First-principles data

At the MACE-MPA-0 (machine-learned potential) level, ZrCoSi (No. 129) (remark: without LO-TO splitting) shows a highest zone-center phonon of 379 cm⁻¹.

According to HSE12s, BaSr2Te2S (No. 15) (remark: doubtful) has an electron effective mass of 0.39 electron masses.

At the r²SCAN level, YPd6Sb4 (P-6m2) shows a density of states within about 0.4 eV of the Fermi level of 0.423 states/eV per atom.

According to TM, Co-site Mn (MnCo) in full-Heusler Co2FeAl (1 in 16) has a density of states within about 0.4 eV of the Fermi level of 0.394 states/eV per atom, a spin polarisation near the Fermi level of 3.76 %, a net spin moment of the cell of 43.08 μB and a largest spin moment on one atom of 2.998 μB.

According to GGA-PBEsol, Hf5ZrFe8In2 (C2/m) has a calculated band gap of 0.00 eV.

At the HSE level, Fr2ThI6(10-10) surface (No. 164) (21.8 Å film) shows an ionization energy of 6.24 eV.

According to BEEF-vdW, a thin film exposing the (110) face of Cs2Rh2NiS4 (about 8 Å thick (on the ordered crystal's own axes)) has a density of states within about 0.2 eV of the Fermi level of 0.798 states/eV per atom, a spin polarisation near the Fermi level of 9.12 % and a largest spin moment on one atom of 0.515 μB.

At the AM05 level, BiSb3Te6(100) surface (No. 44) (8.7 Å film) (remark: doubtful: it includes the strain energy of another functional's geometry) shows a surface energy of 0.21 J/m².